orthorhombic Zr7Co2Rh2 (#44)
functional: r²SCAN
plasma energy: 1.45 eV
Fermi velocity vF (rms): 1.43 ×10⁵ m/s
ρ0λ product: 37.3 ×10⁻¹⁶ Ω m²
lowest Drude plasma frequency: 1.03 eV
plasma frequency along the direction where it is highest: 1.98 eV
resistivity scaling figure of merit ρλ for the best axis: 21.9 ×10⁻¹⁶ Ω m²

V2MoZn (Cmmm)
functional: r²SCAN
net magnetic moment μ: 0.00 Bohr magnetons per atom

La2Ag6Al3 (P-62m)
functional: r²SCAN
electron occupation of the 3p subshell per aluminum atom: 2.4
aluminum 3p band centre (filled states only, Fermi level at zero): -2.26 eV

kappa-Ga2O3
functional: r²SCAN
average Bader volume per Ga atom: 7.4 Å³
average Bader volume per O atom: 12.0 Å³